| compound | symmetry | system | method | result |
|---|---|---|---|---|
| Mg2Cd3Se2Te3 | Imm2 | (010) surface, 6.7 Å film | HSE06 | mean NN distance 2.665 angstrom; vertical distance between the film's topmost and bottommost nuclei 5.037 angstrom; shortest interatomic contact 2.542 angstrom |
| MgHf₂In₃ | Cmmm | (100) facet, 6.2 Å thin film | r2SCAN | mean NN distance 3.030 angstrom; vertical distance between the film's topmost and bottommost nuclei 4.704 angstrom; shortest interatomic contact 2.969 angstrom |
| Ta₂Ru₃IrAl₂ | P4mm | (110) facet, 8.7 Å thin film | r2SCAN | mean NN distance 2.596 angstrom; vertical distance between the film's topmost and bottommost nuclei 6.804 angstrom; shortest interatomic contact 2.506 angstrom |
| ScMnSi | P4/nmm | (100) facet, 3.7 Å thin film | PBEsol | mean NN distance 2.426 angstrom; vertical distance between the film's topmost and bottommost nuclei 1.790 angstrom; shortest interatomic contact 2.341 angstrom |
| SiP | R-3m | 2D sheet, 3-layer | HSE06+D3 | mean NN distance 2.254 angstrom; thickness d from the bottommost to the topmost atom 19.74 angstrom; average interlayer spacing 7.715 angstrom |
| Zr4AuGe | P4/mcc | (101) surface, 8.4 Å film | r2SCAN | mean NN distance 2.783 angstrom; vertical distance between the film's topmost and bottommost nuclei 6.770 angstrom; shortest interatomic contact 2.652 angstrom |
| CaWO₄ | P2/c | (010) facet, 11.5 Å thin film | HSE06 | mean NN distance 1.877 angstrom; vertical distance between the film's topmost and bottommost nuclei 10.24 angstrom; shortest interatomic contact 1.751 angstrom |
| Hf₃Mo₂Pd | Cmmm | (010) facet, 13.7 Å thin film | r2SCAN | mean NN distance 2.788 angstrom; vertical distance between the film's topmost and bottommost nuclei 11.45 angstrom; shortest interatomic contact 2.774 angstrom |